{"compound": "δ-Sb2Te", "method": "DFT-PBE", "net magnetic moment μ [Bohr magnetons per atom]": 0.00}
{"compound": "LaNi3CuZn", "space_group": "#187", "method": "DFT-r2SCAN", "net magnetic moment μ [Bohr magnetons per atom]": 0.00}
{"compound": "Ba4ThSb2Se3", "space_group": "#160", "method": "r2SCAN+rVV10", "net magnetic moment μ [Bohr magnetons per atom]": 0.00}
{"compound": "(PCl3)(BrCl)", "space_group": "#8", "method": "r2SCAN+D4", "net magnetic moment μ [Bohr magnetons per atom]": 0.00}
{"compound": "Li2VBeH6", "space_group": "#2", "method": "DFT-r2SCAN", "net magnetic moment μ [Bohr magnetons per atom]": 0.00}
{"compound": "D023 ZrAl3", "method": "DFT-r2SCAN", "net magnetic moment μ [Bohr magnetons per atom]": 0.00}
{"compound": "Na2CaMnCl6", "space_group": "R-3", "method": "r2SCAN+U", "remark": "the magnetic order is undecided", "net magnetic moment μ [Bohr magnetons per atom]": 0.50}
{"compound": "Li2MgBi", "space_group": "#225", "method": "DFT-r2SCAN", "net magnetic moment μ [Bohr magnetons per atom]": 0.00}
{"compound": "KBaAs", "space_group": "P4/nmm", "method": "DFT-PBE", "net magnetic moment μ [Bohr magnetons per atom]": 0.00}
{"compound": "AuCd", "space_group": "P63/mmc", "method": "DFT-r2SCAN", "net magnetic moment μ [Bohr magnetons per atom]": 0.00}
{"compound": "Mn2Ir", "space_group": "#123", "method": "DFT-r2SCAN", "remark": "the magnetic order is undecided", "net magnetic moment μ [Bohr magnetons per atom]": 0.07}
{"compound": "VBO4", "space_group": "#20", "method": "DFT-r2SCAN", "net magnetic moment μ [Bohr magnetons per atom]": 0.00}
{"compound": "CsCl-type GdAl", "space_group": "Pm-3m", "method": "DFT-r2SCAN", "net magnetic moment μ [Bohr magnetons per atom]": 0.00}
{"compound": "NiTa2Se3S2", "space_group": "#63", "method": "r2SCAN+rVV10", "net magnetic moment μ [Bohr magnetons per atom]": 0.00}
{"compound": "AgMo4O6F14", "space_group": "P-1", "method": "DFT-r2SCAN", "net magnetic moment μ [Bohr magnetons per atom]": 0.00}
{"compound": "YbAuAs", "space_group": "#194", "method": "DFT-r2SCAN", "net magnetic moment μ [Bohr magnetons per atom]": 0.00}